Simulation summary

[r²SCAN] Hf6CN5 [C2/m], dilute Rh solute: solution enthalpy ΔH_sol of rhodium = 1.45 eV, solution energy of Rh at the solubility limit = 1.97 eV, change in supercell volume due to one Rh atom = 3.4 Å³
[r²SCAN] Zr2GaC MAX phase, Rh in dilute solid solution: solution enthalpy ΔH_sol of rhodium = -0.12 eV, solution energy of Rh at the solubility limit = 1.13 eV, change in supercell volume due to one Rh atom = -2.7 Å³
[r²SCAN] Nb2C [No. 164], Rh in dilute solid solution: solution enthalpy ΔH_sol of rhodium = 1.07 eV, solution energy of Rh at the solubility limit = 1.76 eV, change in supercell volume due to one Rh atom = -4.1 Å³
[r²SCAN] Ti2TaC2 [No. 15], Rh in dilute solid solution: solution enthalpy ΔH_sol of rhodium = 1.38 eV, solution energy of Rh at the solubility limit = 2.76 eV, change in supercell volume due to one Rh atom = -3.2 Å³